Relaxed structures from a DFT study of the S vacancy at the intrinsic stacking fault on (111) in ZnS (F-43m)

They can include metastable forms and reference structures, such as a clean host or a free molecule. Learned potentials proposed many of the starting structures, and made any amorphous part.

A guest at one site (S95Zn96), relaxed in r2SCAN:
191
Lattice="11.4345 -6.6017 0 0 13.2034 0 0 0 24.9151" pbc="T T T"
Zn 0 0.003 0
Zn 3.807 0.002 -0.001
Zn 9.53 3.303 0.003
Zn 0 6.612 0.001
Zn 7.628 6.604 -0.001
Zn 1.905 9.905 0.003
S 5.728 -3.296 2.332
S 9.532 -3.287 2.329
S 0 0.011 2.338
S 3.804 0.008 2.337
S 7.62 0.012 2.322
S 1.904 3.315 2.329
S 5.707 3.306 2.332
S 9.528 3.314 2.342
S 0 6.633 2.34
S 3.815 6.613 2.322
S 7.631 6.61 2.337
S 1.907 9.916 2.342
Zn 7.635 -4.394 3.126
Zn 1.9 -1.089 3.134
Zn 5.716 -1.091 3.104
Zn 9.529 -1.082 3.102
Zn 0 2.213 3.116
Zn 3.8 2.208 3.126
Zn 7.618 2.211 3.109
Zn 1.906 5.519 3.102
Zn 5.719 5.51 3.104
Zn 9.535 5.513 3.134
Zn 0 8.833 3.15
Zn 3.817 8.813 3.109
S 5.718 -1.086 5.439
S 9.529 -1.07 5.436
S 7.614 2.216 5.444
S 1.906 5.532 5.436
S 5.717 5.516 5.439
S 3.821 8.818 5.444
S 7.649 -4.394 5.466
S 1.9 -1.08 5.475
S 0 2.223 5.453
S 3.787 2.208 5.466
S 9.535 5.522 5.475
S 0 8.868 5.496
Zn 3.815 -2.184 6.224
Zn 7.628 -2.182 6.213
Zn 5.706 1.115 6.222
Zn 9.529 1.128 6.222
Zn 0 4.43 6.21
Zn 3.808 4.419 6.213
Zn 7.62 4.417 6.224
Zn 1.906 7.73 6.222
Zn 5.729 7.716 6.222
Zn 9.559 -5.491 6.283
Zn 1.876 1.11 6.283
Zn 0 11.075 6.344
S 7.622 -2.172 8.545
S 0 4.438 8.537
S 3.813 4.43 8.545
S 9.582 -5.489 8.628
S 3.81 -2.183 8.557
S 1.853 1.113 8.627
S 5.698 1.113 8.558
S 9.525 1.135 8.559
S 7.625 4.418 8.556
S 1.91 7.737 8.559
S 5.737 7.715 8.558
S 0 11.17 8.709
Zn 5.721 -3.284 9.323
Zn 9.528 -3.265 9.325
Zn 3.785 0.02 9.347
Zn 7.613 0.025 9.332
Zn 1.907 3.337 9.325
Zn 5.714 3.318 9.323
Zn 9.558 3.344 9.311
Zn 0 6.629 9.324
Zn 3.822 6.627 9.333
Zn 7.65 6.621 9.348
Zn 1.877 9.946 9.311
Zn 0.001 0.187 9.856
S 9.559 -3.319 11.653
S 3.653 0.018 11.675
S 7.567 -0.019 11.672
S 1.876 3.284 11.653
S 5.72 3.295 11.662
S 9.498 3.284 11.666
S 0 6.631 11.665
S 3.867 6.583 11.672
S 7.782 6.62 11.675
S 1.936 9.887 11.666
S 5.714 9.897 11.662
Zn 9.977 -5.614 12.206
Zn 1.46 0.99 12.206
Zn 7.639 -2.241 12.44
Zn 5.619 1.086 12.434
Zn 9.481 1.059 12.449
Zn 0 4.424 12.418
Zn 3.796 4.361 12.44
Zn 1.954 7.661 12.449
Zn 5.816 7.688 12.434
Zn 3.828 -2.169 12.454
Zn 7.606 4.433 12.454
Zn -0.001 10.603 12.592
S 1.846 1.061 14.634
S 9.589 7.662 14.634
S 7.633 -2.23 14.777
S 5.694 1.078 14.773
S 9.519 1.078 14.786
S 0 4.396 14.76
S 3.802 4.372 14.776
S 7.619 4.382 14.786
S 1.916 7.68 14.786
S 5.741 7.679 14.773
S 0 10.981 14.824
S 3.816 10.984 14.786
Zn 9.549 -3.361 15.5
Zn 3.751 0.002 15.505
Zn 1.886 3.241 15.5
Zn 7.684 6.604 15.505
Zn 0 0.029 15.571
Zn 7.603 -0.028 15.553
Zn 5.708 3.278 15.557
Zn 9.503 3.27 15.583
Zn 0 6.581 15.562
Zn 3.832 6.574 15.553
Zn 1.931 9.872 15.583
Zn 5.727 9.88 15.557
S 9.533 -3.328 17.852
S 3.793 -0.006 17.856
S 7.616 -0.018 17.888
S 1.902 3.274 17.852
S 5.718 3.286 17.892
S 9.527 3.283 17.909
S 0 6.584 17.893
S 3.819 6.584 17.888
S 7.642 6.596 17.856
S 1.908 9.884 17.909
S 5.717 9.888 17.892
S 0 13.186 17.892
Zn 5.698 -1.108 18.655
Zn 9.525 -1.129 18.654
Zn 0 2.191 18.665
Zn 3.803 2.188 18.66
Zn 7.616 2.18 18.68
Zn 1.91 5.472 18.653
Zn 5.737 5.494 18.655
Zn 9.525 5.491 18.675
Zn 0 8.781 18.683
Zn 3.818 8.782 18.68
Zn 7.631 8.79 18.66
Zn 1.91 12.093 18.675
S 5.709 -1.105 20.996
S 9.527 -1.11 20.995
S 0 2.197 21.002
S 3.808 2.194 20.998
S 7.62 2.191 21.014
S 1.908 5.491 20.995
S 5.726 5.496 20.996
S 9.529 5.496 21.011
S 0 8.794 21.016
S 3.814 8.793 21.014
S 7.627 8.796 20.998
S 1.906 12.097 21.011
Zn 7.619 -2.205 21.779
Zn 1.905 1.097 21.789
Zn 5.71 1.093 21.788
Zn 9.527 1.088 21.79
Zn 0 4.399 21.787
Zn 3.816 4.397 21.779
Zn 7.624 4.394 21.795
Zn 1.908 7.69 21.79
Zn 5.725 7.694 21.788
Zn 9.53 7.699 21.789
Zn 0 10.997 21.795
Zn 3.811 10.996 21.795
S 9.531 -5.498 24.127
S 3.812 -2.2 24.132
S 7.623 -2.198 24.117
S 1.904 1.104 24.127
S 5.711 1.101 24.124
S 9.528 1.103 24.127
S 0 4.411 24.126
S 3.812 4.404 24.117
S 7.623 4.401 24.132
S 1.907 7.705 24.127
S 5.724 7.702 24.125
S 0 11.005 24.132
Zn 5.722 -3.3 24.91
Zn 9.529 -3.295 24.906
Zn 7.62 0.003 24.902
Zn 1.906 3.307 24.906
Zn 5.713 3.301 24.909
Zn 3.815 6.604 24.902

A guest at one site (S95Zn96), relaxed in r2SCAN:
191
Lattice="11.4345 -6.6017 0 0 13.2034 0 0 0 24.9151" pbc="T T T"
S 5.724 -3.3 2.325
S 9.531 -3.297 2.318
S 0.004 0.002 2.322
S 3.813 0 2.321
S 7.626 0.001 2.322
S 1.907 3.302 2.321
S 5.718 3.301 2.322
S 9.532 3.304 2.328
S 0.004 6.607 2.325
S 3.814 6.604 2.323
S 7.628 6.603 2.328
S 1.911 9.903 2.318
Zn 7.632 -4.4 3.112
Zn 1.909 -1.101 3.106
Zn 5.72 -1.098 3.106
Zn 9.535 -1.098 3.107
Zn 0.001 2.203 3.106
Zn 3.813 2.201 3.106
Zn 7.625 2.202 3.106
Zn 1.909 5.503 3.106
Zn 5.719 5.502 3.106
Zn 9.535 5.505 3.111
Zn 0.006 8.809 3.112
Zn 3.817 8.806 3.107
S 1.916 -1.094 5.445
S 5.729 -1.096 5.442
S 9.546 -1.096 5.445
S 0.011 2.206 5.445
S 3.819 2.205 5.444
S 7.629 2.203 5.443
S 1.915 5.509 5.442
S 5.723 5.505 5.443
S 9.542 5.509 5.449
S 3.824 8.814 5.445
S 7.646 -4.401 5.451
S 0.011 8.822 5.451
Zn 3.823 -2.187 6.236
Zn 7.637 -2.196 6.22
Zn 1.914 1.105 6.23
Zn 5.722 1.102 6.23
Zn 9.542 1.108 6.219
Zn 0.017 4.404 6.236
Zn 3.816 4.404 6.23
Zn 7.633 4.407 6.217
Zn 1.917 7.712 6.22
Zn 5.731 7.709 6.219
Zn 9.552 -5.501 6.251
Zn 0.012 11.023 6.251
S 9.574 -5.506 8.594
S 3.825 -2.172 8.575
S 7.642 -2.194 8.555
S 1.924 1.111 8.567
S 5.723 1.104 8.567
S 9.549 1.111 8.555
S 0.031 4.398 8.575
S 3.817 4.404 8.567
S 7.642 4.412 8.551
S 1.921 7.715 8.555
S 5.737 7.714 8.555
S 0.019 11.044 8.594
Zn 5.729 -3.286 9.34
Zn 9.547 -3.293 9.343
Zn 7.639 0.01 9.332
Zn 5.737 3.312 9.329
Zn 9.549 3.313 9.339
Zn 0.019 6.604 9.34
Zn 3.829 6.611 9.332
Zn 7.644 6.613 9.339
Zn 1.922 9.914 9.343
Zn 3.81 0.029 9.397
Zn 1.93 3.285 9.397
Zn 0.059 0.034 9.455
S 5.721 -3.278 11.679
S 9.544 -3.293 11.68
S 7.646 0.012 11.668
S 3.797 0.05 11.744
S 1.942 3.263 11.744
S 5.746 3.318 11.661
S 9.556 3.317 11.68
S 0.021 6.594 11.679
S 3.834 6.616 11.668
S 7.651 6.617 11.68
S 1.92 9.912 11.68
S 0.142 0.083 11.825
Zn 9.577 -5.504 12.433
Zn 0.022 11.047 12.432
Zn 3.817 -2.169 12.469
Zn 7.637 -2.189 12.45
Zn 5.747 1.118 12.452
Zn 9.554 1.105 12.453
Zn 0.029 4.39 12.468
Zn 3.841 4.418 12.452
Zn 7.642 4.412 12.452
Zn 1.923 7.708 12.45
Zn 5.734 7.721 12.453
Zn 2.064 1.192 12.962
S 9.496 -5.479 14.787
S 7.616 -2.202 14.788
S 3.748 -2.052 14.795
S 9.538 1.045 14.791
S 5.68 1.119 14.78
S 0.097 4.272 14.795
S 3.81 4.36 14.78
S 7.644 4.413 14.793
S 1.901 7.697 14.788
S 5.674 7.738 14.791
S 0.003 10.963 14.787
Zn 3.48 0.333 15.317
Zn 2.029 2.849 15.318
Zn 5.652 -3.227 15.548
Zn 0.031 6.508 15.548
Zn 9.548 -3.262 15.57
Zn 7.577 0 15.557
Zn 9.515 3.24 15.567
Zn 5.733 3.31 15.554
Zn 3.789 6.562 15.557
Zn 7.563 6.621 15.567
Zn 1.949 9.9 15.57
Zn 11.086 6.4 15.695
S 3.741 0.035 17.741
S 1.901 3.223 17.741
S 9.509 -3.302 17.899
S 7.594 0 17.89
S 11.423 -0.034 17.882
S 5.704 3.294 17.895
S 9.52 3.285 17.9
S 3.797 6.577 17.89
S 7.605 6.603 17.9
S 11.419 6.593 17.923
S 1.895 9.886 17.899
S 5.682 9.909 17.882
Zn 1.935 -1.108 18.647
Zn 5.638 -1.068 18.595
Zn 0.008 2.23 18.647
Zn 3.777 2.181 18.644
Zn 1.895 5.417 18.595
Zn 9.5 -1.1 18.672
Zn 7.601 2.195 18.678
Zn 11.429 2.169 18.666
Zn 5.701 5.485 18.678
Zn 9.491 5.48 18.698
Zn 3.798 8.778 18.672
Zn 7.592 8.813 18.666
S 11.428 -4.405 20.985
S 5.683 -1.094 20.954
S 9.513 -1.102 21.006
S 3.798 2.193 20.981
S 7.613 2.196 21.012
S 11.428 2.185 21.002
S 1.894 5.469 20.954
S 5.708 5.495 21.012
S 9.518 5.495 21.019
S 3.802 8.789 21.006
S 7.607 8.804 21.002
S 1.899 12.1 20.985
Zn 9.519 -5.495 21.777
Zn 7.59 -2.19 21.763
Zn 11.425 -2.206 21.775
Zn 1.898 1.096 21.775
Zn 5.699 1.092 21.773
Zn 9.519 1.096 21.791
Zn 3.796 4.39 21.773
Zn 7.609 4.393 21.798
Zn 1.898 7.668 21.763
Zn 5.709 7.696 21.791
Zn 0.001 10.991 21.777
Zn 3.802 10.997 21.775
S 9.526 -5.5 24.115
S 7.611 -2.197 24.105
S 11.43 -2.202 24.113
S 1.901 1.097 24.113
S 5.71 1.097 24.112
S 9.526 1.099 24.126
S 3.805 4.396 24.112
S 7.62 4.399 24.131
S 1.903 7.69 24.106
S 5.715 7.7 24.126
S 0 10.999 24.115
S 3.808 10.999 24.113
Zn 9.52 -3.297 24.893
Zn 3.806 -0.004 24.899
Zn 7.616 -0.001 24.9
Zn 11.433 -0.003 24.903
Zn 1.9 3.298 24.899
Zn 5.71 3.296 24.9
Zn 9.529 3.3 24.906
Zn 3.808 6.596 24.9
Zn 7.622 6.602 24.906
Zn 11.431 6.6 24.899
Zn 1.905 9.892 24.893
Zn 5.714 9.902 24.903

A guest at one site (S95Zn96), relaxed in r2SCAN:
191
Lattice="11.4345 -6.6017 0 0 13.2034 0 0 0 24.9151" pbc="T T T"
Zn 11.425 -6.596 0.013
Zn 9.525 -3.298 0.01
Zn 3.795 0.01 0.017
Zn 1.896 3.306 0.013
Zn 5.69 3.3 0.027
Zn 1.893 9.927 0.027
S 5.702 -3.292 2.324
S 9.526 -3.299 2.348
S 7.608 0.009 2.324
S 11.42 0.021 2.332
S 9.503 3.309 2.331
S 3.792 6.62 2.331
S 7.598 6.604 2.332
S 11.417 -6.591 2.351
S 3.788 0.014 2.358
S 1.888 3.311 2.351
S 5.663 3.291 2.371
S 1.888 9.955 2.371
Zn 5.703 -1.092 3.099
Zn 9.515 -1.089 3.102
Zn 7.596 2.209 3.108
Zn 11.418 2.223 3.113
Zn 1.889 5.517 3.115
Zn 5.69 5.505 3.113
Zn 9.507 5.509 3.115
Zn 3.791 8.822 3.108
Zn 7.606 8.809 3.102
Zn 1.884 -1.043 3.204
Zn 0 2.201 3.155
Zn 3.751 2.191 3.204
S 5.7 -1.09 5.433
S 9.506 -1.077 5.437
S 7.589 2.207 5.445
S 11.418 2.231 5.448
S 1.889 5.511 5.445
S 5.682 5.501 5.448
S 9.513 5.512 5.445
S 3.789 8.829 5.445
S 7.591 8.811 5.437
S -0.001 2.201 5.492
S 1.882 -0.973 5.56
S 3.69 2.158 5.56
Zn 9.503 -5.478 6.209
Zn 3.774 -2.162 6.187
Zn 7.607 -2.191 6.206
Zn 11.402 -2.189 6.21
Zn 5.665 1.114 6.187
Zn 9.511 1.122 6.216
Zn 3.789 4.384 6.236
Zn 7.605 4.415 6.206
Zn 1.885 7.711 6.206
Zn 5.69 7.706 6.216
Zn 0.004 11.031 6.236
Zn 1.775 1.176 6.731
S 9.569 -5.494 8.534
S 7.607 -2.191 8.543
S 5.745 1.112 8.539
S 0.014 4.363 8.534
S 7.623 4.393 8.542
S 1.913 7.706 8.542
S 3.816 10.974 8.539
S 9.573 1.135 8.552
S 3.714 4.283 8.562
S 5.709 7.647 8.552
S 0.054 11.146 8.561
Zn 0.326 0.321 9.099
Zn 1.791 2.857 9.098
Zn 9.521 -3.296 9.292
Zn 7.682 0.016 9.325
Zn 5.694 3.327 9.327
Zn 9.584 3.374 9.317
Zn 3.776 6.517 9.317
Zn 0.031 6.567 9.317
Zn 7.668 6.592 9.317
Zn 5.733 9.844 9.325
Zn 1.872 9.91 9.327
Zn 4.143 -0.191 9.466
S 0.065 0.031 11.521
S 1.912 3.229 11.521
S 9.535 -3.304 11.637
S 3.828 -0.009 11.7
S 7.645 -0.004 11.662
S 5.735 3.294 11.661
S 9.558 3.307 11.655
S 0.02 6.579 11.654
S 3.821 6.574 11.655
S 7.653 6.596 11.654
S 1.921 9.891 11.661
S 5.732 9.886 11.662
Zn 9.59 -5.514 12.386
Zn 7.642 -2.211 12.446
Zn 9.561 1.1 12.438
Zn 0.042 4.355 12.386
Zn 3.783 4.353 12.391
Zn 7.645 4.399 12.439
Zn 1.919 7.684 12.439
Zn 5.734 7.674 12.438
Zn 0.027 11.052 12.391
Zn 1.881 1.114 12.461
Zn 5.755 1.106 12.462
Zn 3.825 10.967 12.462
S 9.553 -5.513 14.741
S 0.023 4.386 14.741
S 3.809 4.385 14.746
S 0.013 11.013 14.746
S 7.637 -2.209 14.782
S 1.921 1.091 14.784
S 5.733 1.093 14.792
S 9.546 1.096 14.777
S 7.633 4.394 14.777
S 1.917 7.697 14.777
S 5.73 7.69 14.777
S 3.825 10.993 14.792
Zn 9.554 -3.315 15.537
Zn 9.548 3.303 15.548
Zn 0.015 6.582 15.547
Zn 3.82 6.584 15.548
Zn 7.647 6.599 15.547
Zn 0.008 -0.005 15.563
Zn 3.827 -0.009 15.57
Zn 7.644 -0.007 15.566
Zn 1.915 3.296 15.563
Zn 5.718 3.304 15.553
Zn 1.904 9.901 15.553
Zn 5.734 9.889 15.566
S 5.723 -3.305 17.9
S 9.538 -3.306 17.879
S 0.003 -0.003 17.897
S 3.816 -0.003 17.903
S 7.629 -0.003 17.9
S 1.91 3.3 17.897
S 5.719 3.302 17.89
S 9.535 3.3 17.888
S 0.006 6.595 17.886
S 3.816 6.597 17.888
S 7.632 6.6 17.886
S 1.906 9.901 17.89
Zn 7.634 -4.404 18.673
Zn 5.723 -1.103 18.683
Zn 9.537 -1.108 18.673
Zn 0.003 2.199 18.679
Zn 3.816 2.201 18.681
Zn 7.627 2.202 18.672
Zn 1.911 5.501 18.681
Zn 5.724 5.503 18.673
Zn 9.531 5.498 18.681
Zn 0.002 8.796 18.673
Zn 3.812 8.799 18.672
Zn 1.908 12.099 18.681
S 7.624 -4.401 21.01
S 11.431 -4.399 21.016
S 1.901 -1.098 21.017
S 5.715 -1.099 21.02
S 9.529 -1.101 21.01
S 3.807 2.204 21.017
S 7.617 2.202 21.011
S 11.431 2.203 21.01
S 1.903 5.508 21.019
S 5.713 5.504 21.01
S 9.522 5.5 21.019
S 3.807 8.807 21.011
Zn 9.526 -5.501 21.801
Zn 3.806 -2.197 21.801
Zn 7.624 -2.201 21.795
Zn 11.433 -2.198 21.801
Zn 1.901 1.103 21.802
Zn 5.712 1.104 21.801
Zn 9.524 1.102 21.789
Zn 3.808 4.405 21.801
Zn 7.613 4.4 21.803
Zn 11.429 4.402 21.801
Zn 1.902 7.711 21.803
Zn 5.714 7.706 21.789
S 3.799 -2.189 24.139
S 7.62 -2.199 24.132
S 11.428 -2.193 24.138
S 1.893 1.108 24.139
S 5.701 1.105 24.139
S 9.518 1.106 24.125
S 3.798 4.409 24.139
S 7.598 4.399 24.141
S 11.421 4.409 24.139
S 1.895 7.725 24.141
S 5.707 7.708 24.125
S 9.519 7.705 24.138
Zn 5.708 -3.294 24.905
Zn 7.613 0.005 24.905
Zn 11.425 0.011 24.911
Zn 9.512 3.306 24.911
Zn 3.799 6.614 24.911
Zn 7.609 6.604 24.911

A guest at one site (S95Zn96), relaxed in r2SCAN:
191
Lattice="11.4345 -6.6017 0 0 13.2034 0 0 0 24.9151" pbc="T T T"
S 5.72 -3.303 2.327
S 9.535 -3.305 2.309
S 0.005 -0.003 2.311
S 3.815 0.001 2.313
S 7.626 -0.003 2.324
S 1.91 3.3 2.31
S 5.729 3.304 2.303
S 9.532 3.298 2.31
S 0.003 6.59 2.303
S 3.815 6.6 2.324
S 7.63 6.598 2.31
S 1.906 9.899 2.313
Zn 7.63 -4.405 3.097
Zn 1.909 -1.102 3.096
Zn 5.718 -1.1 3.104
Zn 9.533 -1.106 3.1
Zn 0.005 2.198 3.096
Zn 3.821 2.205 3.09
Zn 7.626 2.201 3.101
Zn 1.907 5.498 3.101
Zn 5.724 5.5 3.1
Zn 9.533 5.498 3.096
Zn 0.001 8.792 3.09
Zn 3.811 8.802 3.104
S 7.621 -4.4 5.434
S 11.432 -4.399 5.433
S 1.902 -1.098 5.433
S 5.711 -1.099 5.441
S 9.527 -1.098 5.437
S 3.809 2.205 5.429
S 7.618 2.203 5.438
S 11.43 2.201 5.429
S 1.901 5.505 5.438
S 5.715 5.502 5.437
S 9.526 5.502 5.433
S 3.807 8.807 5.441
Zn 9.527 -5.5 6.217
Zn 3.804 -2.196 6.228
Zn 7.62 -2.199 6.217
Zn 11.432 -2.2 6.224
Zn 1.904 1.104 6.215
Zn 5.71 1.103 6.222
Zn 9.524 1.104 6.22
Zn 3.806 4.403 6.22
Zn 7.621 4.403 6.224
Zn 11.431 4.401 6.215
Zn 1.9 7.707 6.222
Zn 5.714 7.703 6.217
S 9.519 -5.496 8.553
S 3.794 -2.191 8.567
S 7.615 -2.195 8.554
S 11.426 -2.198 8.561
S 1.893 1.105 8.553
S 5.699 1.105 8.559
S 9.518 1.113 8.558
S 3.795 4.404 8.558
S 7.617 4.407 8.561
S 11.424 4.409 8.553
S 1.893 7.715 8.559
S 5.708 7.706 8.554
Zn 11.424 -6.596 9.344
Zn 5.705 -3.294 9.334
Zn 9.518 -3.298 9.347
Zn 7.611 0.009 9.336
Zn 11.422 0.006 9.339
Zn 5.706 3.308 9.339
Zn 3.798 6.607 9.336
Zn 7.615 6.61 9.347
Zn 3.79 0.011 9.361
Zn 1.893 3.297 9.359
Zn 9.525 3.314 9.359
Zn 1.885 9.915 9.361
S 11.412 -6.589 11.683
S 5.698 -3.29 11.673
S 9.511 -3.3 11.688
S 3.77 0.022 11.706
S 7.606 0.016 11.676
S 11.416 0.007 11.678
S 1.885 3.285 11.703
S 5.702 3.313 11.678
S 9.532 3.327 11.703
S 3.79 6.608 11.676
S 7.613 6.617 11.688
S 1.866 9.927 11.706
Zn 9.524 -5.499 12.501
Zn 3.793 -2.19 12.456
Zn 7.606 -2.188 12.455
Zn 11.418 -2.193 12.468
Zn 5.696 1.111 12.46
Zn 9.515 1.118 12.463
Zn 3.789 4.404 12.463
Zn 7.608 4.412 12.468
Zn 1.886 7.715 12.46
Zn 5.698 7.711 12.455
Zn 1.849 1.091 12.551
Zn 11.414 4.454 12.551
S 9.528 -5.501 14.841
S 3.796 -2.191 14.795
S 7.599 -2.179 14.793
S 11.417 -2.195 14.802
S 5.686 1.111 14.8
S 9.515 1.129 14.802
S 3.78 4.399 14.802
S 7.61 4.414 14.802
S 1.881 7.724 14.8
S 5.686 7.712 14.793
S 1.787 1.056 14.909
S 11.414 4.526 14.909
Zn 3.764 0.014 15.543
Zn 1.869 9.937 15.543
Zn 5.702 -3.292 15.569
Zn 9.495 -3.292 15.568
Zn 7.607 0.022 15.57
Zn 11.413 0.004 15.566
Zn 1.886 3.282 15.588
Zn 5.703 3.318 15.566
Zn 9.535 3.327 15.588
Zn 3.785 6.605 15.57
Zn 7.598 6.627 15.569
Zn 11.306 -6.528 16.074
S 5.705 -3.294 17.905
S 9.543 -3.345 17.893
S 3.842 0.016 17.894
S 7.667 0.033 17.905
S 1.81 3.181 17.913
S 5.722 3.296 17.901
S 9.585 3.445 17.913
S 3.805 6.548 17.905
S 0.007 6.6 17.901
S 7.669 6.612 17.893
S 1.907 9.868 17.894
Zn 11.323 -4.852 18.441
Zn 9.865 5.824 18.441
Zn 7.618 -4.398 18.661
Zn 5.777 -1.086 18.677
Zn 9.555 -1.141 18.667
Zn 3.79 2.234 18.679
Zn 11.395 2.203 18.679
Zn 7.685 2.271 18.663
Zn 1.876 5.413 18.664
Zn 5.766 5.499 18.667
Zn 3.829 8.744 18.677
Zn 2.242 -1.294 18.805
S 0.006 2.123 20.858
S 9.599 5.535 20.858
S 7.637 -4.409 21.004
S 1.921 -1.109 21.034
S 5.735 -1.1 21.011
S 9.544 -1.125 21.001
S 3.831 2.198 21.009
S 7.657 2.206 20.997
S 1.918 5.47 20.997
S 5.747 5.501 21.001
S 0.012 8.787 21.009
S 3.82 8.787 21.011
Zn 0.012 4.319 21.709
Zn 7.7 4.432 21.709
Zn 9.562 -5.521 21.759
Zn 3.849 -2.222 21.809
Zn 7.639 -2.218 21.788
Zn 1.9 1.129 21.762
Zn 5.747 1.109 21.779
Zn 9.544 1.076 21.783
Zn 3.841 4.401 21.783
Zn 11.407 4.392 21.763
Zn 1.913 7.672 21.779
Zn 5.74 7.697 21.788
S 9.542 -5.509 24.095
S 3.822 -2.206 24.13
S 7.632 -2.207 24.123
S 1.912 1.096 24.099
S 5.734 1.101 24.115
S 9.539 1.087 24.118
S 0.012 4.369 24.067
S 3.828 4.399 24.118
S 7.657 4.407 24.067
S 1.913 7.687 24.115
S 5.727 7.697 24.123
S 0.007 11 24.099
Zn 5.731 -3.309 24.909
Zn 9.544 -3.312 24.886
Zn 0.007 -0.004 24.889
Zn 3.822 0.006 24.89
Zn 7.632 -0.007 24.903
Zn 1.916 3.296 24.888
Zn 5.751 3.311 24.876
Zn 9.538 3.294 24.888
Zn 0.008 6.568 24.876
Zn 3.822 6.597 24.903
Zn 7.64 6.594 24.886
Zn 1.906 9.891 24.89

A guest at one site (S95Zn96), relaxed in r2SCAN:
191
Lattice="11.4345 -6.6017 0 0 13.2034 0 0 0 24.9151" pbc="T T T"
Zn 3.785 -0.008 0.01
Zn 7.649 6.593 0.01
Zn 0 13.056 0.502
S 5.72 -3.294 2.321
S 9.5 -3.281 2.315
S 3.658 -0.024 2.336
S 7.573 0.022 2.327
S 1.934 3.32 2.315
S 5.714 3.308 2.321
S 9.559 3.336 2.315
S 0 6.588 2.324
S 3.861 6.624 2.327
S 7.775 6.578 2.336
S 1.875 9.937 2.315
Zn 9.975 5.63 2.866
Zn 1.458 12.232 2.865
Zn 5.626 -1.082 3.085
Zn 9.487 -1.055 3.098
Zn 3.828 2.165 3.099
Zn 7.644 2.245 3.088
Zn 1.947 5.547 3.098
Zn 5.808 5.52 3.085
Zn 0 8.797 3.081
Zn 3.79 8.846 3.088
Zn 7.606 8.767 3.099
Zn 0 2.589 3.227
S 1.841 -1.056 5.281
S 9.593 5.546 5.282
S 7.616 -4.383 5.429
S 5.696 -1.073 5.419
S 9.52 -1.084 5.431
S 3.818 2.219 5.43
S 7.636 2.227 5.422
S 1.914 5.518 5.431
S 5.738 5.528 5.419
S 0 8.82 5.424
S 3.798 8.829 5.422
S 0 2.219 5.456
Zn 3.747 -2.149 6.132
Zn 7.687 4.453 6.132
Zn 7.601 -2.179 6.2
Zn 1.927 1.082 6.184
Zn 5.73 1.126 6.204
Zn 9.535 1.124 6.208
Zn 0 4.446 6.23
Zn 3.833 4.422 6.2
Zn 1.899 7.726 6.208
Zn 5.704 7.728 6.204
Zn 9.507 7.683 6.184
Zn 0 11.041 6.181
S 9.53 -5.493 8.52
S 3.79 -2.174 8.49
S 7.615 -2.186 8.535
S 1.905 1.109 8.52
S 5.722 1.117 8.538
S 9.53 1.113 8.543
S 3.82 4.416 8.535
S 7.644 4.428 8.49
S 1.905 7.715 8.543
S 5.712 7.719 8.538
S 0 11.019 8.517
S 0 4.414 8.551
Zn 5.693 -3.276 9.302
Zn 9.519 -3.294 9.316
Zn 0 0.009 9.315
Zn 3.812 0.012 9.314
Zn 7.624 0.013 9.326
Zn 1.916 3.307 9.316
Zn 5.741 3.325 9.302
Zn 9.53 3.321 9.313
Zn 0 6.62 9.333
Zn 3.811 6.615 9.326
Zn 7.623 6.614 9.314
Zn 1.905 9.923 9.313
S 5.71 -3.292 11.648
S 5.724 3.31 11.648
S 9.527 -3.298 11.657
S 0 0.006 11.656
S 3.812 0.005 11.655
S 7.624 0.005 11.664
S 1.908 3.304 11.657
S 9.529 3.31 11.655
S 0 6.607 11.669
S 3.811 6.606 11.664
S 7.623 6.607 11.655
S 1.906 9.911 11.656
Zn 9.528 -5.499 12.448
Zn 7.619 -2.199 12.445
Zn 1.906 1.103 12.448
Zn 5.717 1.109 12.443
Zn 9.528 1.109 12.45
Zn 3.816 4.402 12.445
Zn 1.907 7.711 12.45
Zn 5.718 7.711 12.443
Zn 0 11.008 12.448
Zn 3.811 -2.194 12.452
Zn 0 4.402 12.45
Zn 7.624 4.408 12.452
S 7.624 -2.206 14.787
S 1.905 1.095 14.789
S 5.714 1.098 14.785
S 9.528 1.1 14.789
S 0 4.397 14.791
S 3.81 4.395 14.787
S 7.619 4.397 14.793
S 1.906 7.702 14.789
S 5.72 7.699 14.785
S 9.529 7.696 14.789
S 0 11 14.789
S 3.815 10.998 14.793
Zn 9.529 -3.308 15.576
Zn 3.811 -0.004 15.576
Zn 7.621 -0.004 15.566
Zn 1.905 3.294 15.576
Zn 5.712 3.294 15.579
Zn 9.528 3.299 15.577
Zn 0 6.601 15.571
Zn 3.813 6.598 15.566
Zn 7.623 6.598 15.576
Zn 1.906 9.901 15.577
Zn 5.722 9.896 15.579
Zn 0 13.199 15.577
S 9.532 -3.317 17.914
S 3.81 -0.014 17.914
S 7.622 -0.011 17.901
S 1.902 3.285 17.914
S 5.703 3.281 17.917
S 9.526 3.292 17.914
S 0 6.598 17.907
S 3.812 6.59 17.901
S 7.623 6.587 17.914
S 1.908 9.894 17.914
S 5.731 9.883 17.917
S 0 13.19 17.914
Zn 5.72 -1.116 18.687
Zn 9.529 -1.111 18.68
Zn 0 2.183 18.707
Zn 3.797 2.179 18.717
Zn 7.618 2.188 18.688
Zn 1.905 5.49 18.68
Zn 5.714 5.486 18.687
Zn 9.529 5.492 18.704
Zn 0 8.798 18.7
Zn 3.816 8.79 18.688
Zn 7.637 8.781 18.717
Zn 1.904 12.093 18.704
S 5.722 -1.125 21.022
S 9.528 -1.117 21.015
S 0 2.176 21.048
S 7.612 2.179 21.023
S 1.906 5.485 21.015
S 5.712 5.477 21.022
S 9.529 5.483 21.042
S 0 8.8 21.039
S 3.821 8.781 21.023
S 1.905 12.085 21.042
S 3.776 2.161 21.061
S 7.658 8.762 21.061
Zn 7.628 -2.226 21.799
Zn 5.706 1.077 21.804
Zn 9.526 1.084 21.794
Zn 0 4.386 21.792
Zn 3.806 4.375 21.799
Zn 7.619 4.38 21.807
Zn 1.908 7.686 21.794
Zn 5.728 7.678 21.804
Zn 0 11.004 21.845
Zn 3.815 10.981 21.807
Zn 1.866 1.055 21.894
Zn 9.567 7.657 21.894
S 7.632 -2.231 24.135
S 5.699 1.073 24.139
S 9.521 1.071 24.129
S 0 4.384 24.127
S 3.801 4.37 24.135
S 7.625 4.383 24.137
S 1.913 7.673 24.129
S 5.735 7.674 24.139
S 3.809 10.985 24.137
S 1.808 1.02 24.249
S 9.626 7.621 24.249
S 0 11.004 24.182
Zn 9.541 -3.35 24.878
Zn 7.613 -0.024 24.906
Zn 1.892 3.252 24.879
Zn 5.721 3.28 24.9
Zn 9.537 3.269 24.904
Zn 0 6.586 24.902
Zn 3.821 6.578 24.906
Zn 1.897 9.87 24.905
Zn 5.712 9.882 24.9
